DFT results

At the PBEsol with spin–orbit coupling level, full-Heusler YPd$_{2}$Sn shows a resistivity rise at 300 K of 0.34 % per K, a resistivity at 77 K of 23 μΩ cm, a resistivity of 8nm wire along best of three axes at 300 K of 110 μΩ cm, a current weighted mean free path at 300 K of 2.0 nm, a Drude lifetime at 300 K of 2.8 fs and an electronic thermal conductivity by Wiedemann Franz at 300 K of 7.8 W/(m K).

At the HSE06 with spin–orbit coupling level, holes in NH6PO4 (I-42d) (remark: The holes are so heavy that they may hop rather than move in bands, which the calculation assumes) shows a Seebeck coefficient at 300 K (doping 1e+18 per cm³) of 802 μV/K, a Seebeck coefficient at 300 K (doping 1e+19 per cm³) of 604 μV/K, a Seebeck coefficient at 300 K (doping 1e+20 per cm³) of 406 μV/K and a Seebeck coefficient at 300 K (doping 1e+21 per cm³) of 214 μV/K.